Calculated properties

rev-vdW-DF2 gives CHC(ads) on Rh(211) (1.07 nm² of surface per periodic cell) a work function at a coverage of 4.7 per nm² of 4.50 eV, an average QTAIM (Bader) charge per adsorbate at 4.7 nm⁻² of -0.48 e, a work function at a coverage of 5.6 per nm² of 4.41 eV, an average QTAIM (Bader) charge per adsorbate at 5.6 nm⁻² of -0.48 e, a work function at a coverage of 6.6 per nm² of 4.24 eV and an average QTAIM (Bader) charge per adsorbate at 6.6 nm⁻² of -0.47 e. rev-vdW-DF2 predicts that adsorbed layer of Cl atoms on W(110) (1.14 nm² of surface per periodic cell) has a work function at a coverage of 7.0 per nm² of 4.56 eV, an average QTAIM (Bader) charge per adsorbate at 7.0 nm⁻² of -0.57 e, a work function at a coverage of 8.8 per nm² of 5.02 eV, an average QTAIM (Bader) charge per adsorbate at 8.8 nm⁻² of -0.54 e, a work function at a coverage of 10.5 per nm² of 5.14 eV and an average QTAIM (Bader) charge per adsorbate at 10.5 nm⁻² of -0.52 e. rev-vdW-DF2 predicts that an adlayer of atomic Ti on Al-terminated γ-TiAl(110) (1.37 nm² cell) (remark: lies above a mixture of thinner and denser layers in rev-vdW-DF2) has a work function at a coverage of 4.4 per nm² of 3.67 eV, an average QTAIM (Bader) charge per adsorbate at 4.4 nm⁻² of 0.42 e, a work function at a coverage of 11.7 per nm² of 3.62 eV, an average QTAIM (Bader) charge per adsorbate at 11.7 nm⁻² of 0.26 e, a work function at a coverage of 13.1 per nm² of 3.69 eV and a work function at a coverage of 16.1 per nm² of 3.56 eV. rev-vdW-DF2 gives a N(CH3)2 adsorbate layer on Si-terminated PtSi(011), indexed with b < a < c (1.58 nm² of surface per periodic cell) (remark: the surface itself rearranges) a work function at a coverage of 5.7 per nm² of 3.19 eV and an average QTAIM (Bader) charge per adsorbate at 5.7 nm⁻² of -0.75 e.